First-principles data

formula & system & method & remark & final-state energy relative to the isolated neutral passivated site and gas-phase HF [eV] \\
\hline
a Si dangling bond (backed by three O) near the interface of SiO2 on Si0.75Ge0.25(001) strained to Si & 3.6 Å into the amorphous SiO2 from interface 2, total charge 0, reaction: Si-H + HF → Si-F + H2 & r2SCAN+rVV10 & one path at one site in one model; the products have a lower arrangement; not checked against measurements & -1.54 \\
Si dangling bond with two N and one O back bonds near the Si(001)/Si$_{2}$N$_{2}$O interface & 3.5 Å into the amorphous Si2N2O from interface 1, total charge 0, reaction: Si-H + HF → Si-F + H2 & r2SCAN+rVV10 & one path at one site in one model; the products have a lower arrangement; not checked against measurements & -0.69 \\